First-principles data

Formula	Space group	System	lab value	Method	Remark	Result
ZnMoO₄ (zinc molybdate)	-	Cd replacing Zn in a sheet, 1 of 6 replaced	-	GGA-PBEsol	doubtful	ionization potential 7.5 eV
stannite-type CZTSe	-	Hf replacing Cu, 1 of 8 replaced	undoped Cu2ZnSnSe4 (I-4): band gap 1.05 eV (single crystal, electrolyte electroreflectance)	HSE06	-	calculated widest gap near the Fermi level 0.233 eV; calculated gap between filled and empty levels 0.000 eV
TiTaMoCo	F-43m	(110) surface, 6.5 Å film	-	r²SCAN	-	work function 4.6 eV
RbSO₄F	P-1	N replacing O (site 4 of 4), 1 of 16 replaced	-	GGA-PBEsol	-	substitution energy 2.1 eV
Ba₃RuFe₂O₉	P-3m1	neutral O-site vacancy (next to 1 Fe and 1 Ru), 30-atom supercell, elemental reference states	-	GGA-PBEsol	doubtful	formation energy 2.7 eV
K₂SrThS₄	P2/m	neutral K-site vacancy (site 2 of 2), 48-atom supercell, elemental reference states	-	HSE06	doubtful: it includes the strain energy of another functional's geometry	formation energy 4.4 eV
SnZnO₂	P-1	neutral Sn-site vacancy (4-fold site), 32-atom supercell, elemental reference states	-	LDA	doubtful: it includes the strain energy of another functional's geometry	formation energy 2.5 eV
Ge₂SeTe	Pmc2₁	-	-	MS1	doubtful: it includes the strain energy of another functional's geometry	formation energy -0.1 eV per atom